SCAN predicts that Sr3CaMg2 in P4/mmm has a calculated band gap Eg of 0.0 eV.
DFT (r2SCAN) gives LaSc2Cu in P4mm a calculated band gap Eg of 0.0 eV.
BLYP gives LiIBr2 in C2/m a calculated band gap Eg of 0.8 eV.
DFT-PBEsol predicts that BaPb2F6 in Immm (at 7.5 gigapascals) has a calculated band gap Eg of 4.3 eV.
hybrid DFT (HSE06) predicts that AgBSnO4 in I-4 has a calculated band gap Eg of 2.4 eV.
SCAN gives Ga5P4Sb in I-4m2 (on the lattice of In5P4Sb) a calculated band gap Eg of 0.0 eV.
rVV10 gives ZrTeS4 in P2/m a calculated band gap Eg of 1.0 eV.
TASK predicts that Pb4MgS5 in R-3m (on the lattice of Pb4CdS5) has a calculated band gap Eg of 1.5 eV.